Calculations on an In atom (bonded to 5 O and 1 H; to 6 O without the defect; 2.37 Å from the defect) at an O vacancy holding one H (charge +1; as H on metal; the missing O was bonded to 3 In and 1 Ga; nearest metals Ga at 1.9 Å, In at 2.2 Å, In at 2.4 Å, In at 2.6 Å and Ga at 3.6 Å) in amorphous InGaZnO4 (a-InGaZnO4) with DFT-r2SCAN (remark: not checked against measurements; a learned potential made the glass; without the cell's charged background, about 0.2 eV higher per unit of positive charge; with the core hole its sign may differ) yield an initial-state In 1s binding-energy shift (relative to its element's mean in the defect-free film) of 0.41 eV and an initial-state In 1s binding-energy shift (relative to the same atom without the defect) of 0.38 eV.